DFT results

| crystal | symmetry | system | theory | remark | result |
|---|---|---|---|---|---|
| gas-phase reaction HfI4 + Si(OOH)(OSiH3)3 → Hf(OOSi(OSiH3)3)I3 + HI | - | second reactant: a molecular model of a hydroperoxide; surface modeled: silica | transition-state theory with Eckart tunneling on PBE0-D3(BJ)//ωB97X-D3(BJ) | not checked against measurements; another of the model's groups binds in the highest saddle, which may lie too low; overstated, as the saddle lies below the reactants | decadic logarithm of the reaction rate constant in cm³ per molecule per second at 100 °C in the high-pressure limit -13.6; decadic logarithm of the reaction rate constant in cm³ per molecule per second at 200 °C in the high-pressure limit -14.3; decadic logarithm of the reaction rate constant in cm³ per molecule per second at 300 °C in the high-pressure limit -14.7; decadic logarithm of the reaction rate constant in cm³ per molecule per second at 400 °C in the high-pressure limit -15.0 |
| amorphous In-Ga-Zn oxide (In:Ga:Zn = 1:1:4) | - | O atom (bonded to 4 Zn; 3.21 Å from the defect) at interstitial H (charge -1; as a hydroxyl; nearest metals Ga at 2.4 Å, Zn at 2.5 Å, Zn at 2.6 Å, Ga at 2.8 Å and Ga at 3.0 Å) | HSE06 on r2SCAN geometries | such values missed their lab check; a learned potential made the glass; it may ionize in a larger cell; metals trap two of the electrons, and in HSE06 such forms are almost never as stable as charge +1; the sign means little, as η is near 1 | oxygen-17 quadrupolar coupling C_Q 2.55 MHz |
| TiAl3 | I4/mmm | Co migration by the vacancy mechanism, on Al's site, paired with a vacancy of Al, rich limits set by the pure elements or spontaneous vacancies, ignoring other compounds | optB86b-vdW on r2SCAN geometries | the same calculation in r2SCAN missed its lab check; diffusion in real samples may be far faster | Q with thermal equilibrium vacancies (Ti-rich limit) 2.77 eV; Q with thermal equilibrium vacancies (Al-rich limit) 3.30 eV |
| AlN(10-10), with one NH2 on each top Al and one H on each top N, after adsorbing 1.1 HF per nm² | - | simulation cell with a 0.93 nm² cross-section parallel to the surface | HSE06//r2SCAN+rVV10 | - | vacuum level shift relative to the unmodified surface, referenced to the electrostatic potential deep in the slab 0.08 eV |
| single interstitial Ru atom in a-Ta2O5 | - | charge state +4, EF at midgap, averaged over the lowest-energy site of each cell | HSE06 on r2SCAN geometries | not checked against measurements; a learned potential made the glass | solution energy referenced to the isolated Ru atom -4.74 eV |
| F_i defect in amorphous In-Ga-Zn oxide, cation ratio In:Ga:Zn = 5:1:3 | - | site where it relaxes to a fluoride ion in the -1 charge state, F coordinated to In (2.12 Å) and Zn (2.12 Å), Fermi level at the CBM, relative to ½F2 | HSE06 | a learned potential made the glass; not checked against measurements; one site in one model | E_f (q = -1) -3.43 eV |
| bare (111)-oriented platinum surface | - | O atom (in C9H9O3Ru; bonded to C; O-C 1.17 Å; one of 2 alike) of the adsorbed product of the step Ru(dmbd)(CO)3 → C9H9O3Ru* + H* (Ru(dmbd)(CO)3 dissociates at a C-H bond of one of the diene's methyls; dmbd = 2,3-dimethylbutadiene), 0.94 nm⁻² coverage | PBEsol ΔSCF on r2SCAN+rVV10 geometries | not checked against measurements; the program warned about the relaxation's electronic state; the product may have lower forms | O 1s core-level shift relative to O bonded to C in gas-phase Ru(dmbd)(CO)3, with the work function of the adsorbate-free surface added -2.14 eV |
| bare α-Al2O3(0001) | - | surface O atom (bonded to 5 Al; 2.2 Å below the adsorbate-free surface's top heavy atom; one of 3 alike) beside intact adsorbed hexafluorobutadiene, coverage 0.73 per nm² | HSE06 ΔSCF on r2SCAN+rVV10 geometries | its lab check passed, but had no case like this | O 1s XPS peak position on a binding-energy scale zeroed at the adsorbate-free surface's vacuum level and calibrated with one measured line 535.72 eV; oxygen 1s core-electron binding energy shift (ΔCEBE) from the same level in the substrate 0.48 eV |
| a-HfO2-coated a-In3GaZn2O8 | - | O atom (bonded to 1 Ga at 1.85 Å and 2 Hf at 2.00 to 2.15 Å; 0.4 Å into the amorphous HfO2 from the interface) in a stack | PBEsol ΔSCF on HSE06 geometries | atoms' shifts narrowly missed their lab check; one small model of the interface; includes this model's interface dipole | O 1s CLS vs. mean BE inside a-In3GaZn2O8 0.48 eV; O 1s XPS shift (initial-state part, referenced to the average peak position inside the amorphous In3GaZn2O8 film) 0.14 eV; O 1s final-state shift vs. the mean BE inside the a-In3GaZn2O8 layer 0.34 eV |
| free pair of neutral fluorine and titanium atoms | - | lowest-energy electronic solution found | scalar-relativistic r2SCAN | - | HOMO eigenvalue at an interatomic distance of 0.9 Å -2.43 eV; HOMO eigenvalue at an interatomic distance of 1 Å -2.13 eV; HOMO eigenvalue at an interatomic distance of 1.1 Å -3.62 eV; HOMO eigenvalue at an interatomic distance of 1.2 Å -3.74 eV; HOMO eigenvalue at an interatomic distance of 1.3 Å -3.87 eV; HOMO eigenvalue at an interatomic distance of 1.4 Å -2.54 eV |
| (0001) face of ruthenium with atomic oxygen adsorbed in one of every four hcp hollows (2×2 periodicity) | - | reaction MoOCl4 → MoCl4* + O*, 1.01 nm² supercell, gas pressure 10 Pa | transition-state theory on optB88-vdW//r2SCAN+rVV10 | r2SCAN+rVV10 missed its lab check on sticking probabilities; a higher saddle may lie on the way; with estimated vibrations | log10(k/s⁻¹) from the adsorbed state at 250 °C 6.2 |
| an isolated pair of neutral Ti and Mo atoms | - | lowest electronic state found, relative to the separate atoms | scalar-relativistic r2SCAN | not checked against measurements; r2SCAN's free Ti atom has a configuration that isn't the lowest in CCSD(T) | interaction potential at an internuclear distance of 1.5 Å 3.775 eV; interaction potential at an internuclear distance of 1.6 Å 0.537 eV; interaction potential at an internuclear distance of 1.8 Å -1.570 eV; interaction potential at an internuclear distance of 2 Å -1.968 eV |
| perovskite SrTiO3/CaHfO3 (111) superlattice | - | period of 1 + 1 cation planes, relaxed to zero stress, Pc symmetry | HSE06 on r2SCAN+rVV10 geometries | not checked against measurements | computed bandgap 4.61 eV |
| In-Ga-O in the amorphous phase (In:Ga at. ratio 3:1) | - | O atom (neighbours Ga at 1.81 Å (which has 4 O), Ga at 1.99 Å (5 O), In at 2.10 Å (6 O)), pristine, quenched model 2, 1 eV broadening, energies calibrated against the measured ZnO peak | LAK with a full core hole on r2SCAN geometries | not checked against measurements; a learned potential made the glass | σ_peak (O K-edge absorption, 1st of 3 peaks) 0.90 Mb; X-ray absorption cross-section σ at the 2nd of 3 O K-edge peaks 0.72 Mb; O K-edge XAS peak height (absolute cross section, 3rd of 3 peaks) 0.75 Mb |
| 8-cation-layer rutile (P42/mnm) SnO2(001) slab in vacuum | - | before adsorption | r2SCAN+rVV10 | not checked against measurements | surface energy per unit area (mean of both faces) 2.34 J/m2; energy above the bulk P42/mnm rutile phase 821.6 meV per cation; absolute difference in E_vac between the top and bottom surfaces 0.00 eV |
| Zr-doped 180° (100) domain wall (Zr on the Hf site) in the polar orthorhombic Pca2_1 phase of HfO2 | - | tetragonal order retained and polar layers in registry across the DW, defect charge 0, site (0, 0, 0) of the nonpolar reference cell, 1 defect/51 Å² of DW, DW propagation by intra-tetrahedral O displacement | r2SCAN on r2SCAN+rVV10 geometries | not checked against measurements; the fixed cell favours places midway through a step; depends on the cell's width | activation energy for the domain wall to step through the defect (easier direction) 0.263 eV; migration barrier for the domain-wall step through the defect, harder direction 0.263 eV; largest overall uphill energy for the domain wall to get past the defect, easier of the two directions 0.328 eV; overall energy barrier for the domain wall to pass the defect, harder direction 0.329 eV |